DFT results

[r2SCAN] B3C3N2 (P-6m2), neutral N vacancy, N-rich: formation energy = 6.89 eV
[r2SCAN] KHf2N3 (I4/mmm, no. 139), neutral N vacancy (V_N), N-rich regime: formation energy = 4.39 eV
[r2SCAN] Lu2WO6 (P321, no. 150), neutral O vacancy (V_O), O-rich regime: formation energy = 5.99 eV
[r2SCANh] LiAlGeO4 (P4122, no. 91), neutral O vacancy (V_O), O-rich regime: formation energy = 5.65 eV